Compound; System; Theory; Remark; Energy of the transition state less that on the clean surface, both relative to the gas [eV]
reaction CH3OH* → CH3* + OH* on Rh(211) precovered with 1.7 (MeCp) per nm²; 1.78 nm² surface supercell; rev-vdW-DF2; "this method missed its lab check on clean surfaces' barriers; the layer has a lower arrangement that the search missed; a lower path, on which other bonds change too, may exist; the clean surface's cell may differ in width"; 0.22